Computed values

| compound | system | method | remark | adsorbate's gain of Bader electrons with the core hole (which overstates the charge transfer) |
|---|---|---|---|---|
| clean Si(100)-p(2×2) surface with asymmetric dimers | C atom (bonded to 3 C) of intact adsorbed Pt(MeCp)Me3, adsorption density 0.85 nm⁻² | r2SCAN on r2SCAN+rVV10 geometries | partly dissociated, with a bond stretched by over 18%; at best metastable, as a reacted form is lower; less sure, as electrons probably drifted into a level that the hole pulls down | 0.28 |